DFT results

| compound | space group | case | method | surface energy [J/m2] |
|---|---|---|---|---|
| (100) Al2PdZr2 surface | P4/mbm | 16.2 Å thick layer | SevenNet-l3i5 (machine-learned potential) | 1.41 |
| (110) ordered Rb0.5K0.5Cl surface | Fm-3m | 8.1 Å thick layer | PBEsol | 0.20 |
| HfNiSi2 | P4/nmm | (100) surface, 3.7 Å film | r2SCAN+rVV10 | 2.12 |
| (11-20) AlBN2 surface | R3m | 8.5 Å thick layer | HSE06 | 1.27 |
| (100) GaCsP surface | Immm | 3.8 Å thick layer | PET-OMAD-S (machine-learned potential) | 0.51 |
| (100) AlGa3Ba surface | I4mm | 9.1 Å thick layer | MACE-MPA-0 (machine-learned potential) | 0.61 |
| (11-20) AgPdPt2Mg4 surface | R-3m | 4.5 Å thick layer | PET-OMat-S (machine-learned potential) | 0.98 |
| (110) ZnZrHfMg surface | P4mm | 10.9 Å thick layer | r2SCAN | 1.55 |